DFT results

Formula  Case  Functional  Remark  Molecular areal density of lowest energy per molecule (candidates 2.07, 2.58 and 3.45) [molecules/nm²]
bare anatase TiO2(101)  ordered monolayer of the phosphonic acid C6H6F9O3P (R-PO(OH)2 → RPO3H* + H*, R = 1H,1H,2H,2H-perfluorohexyl, H* on a surface anion)  r2SCAN+rVV10 on rev-vdW-DF2 geometries  this kind of calculation missed its lab check  2.58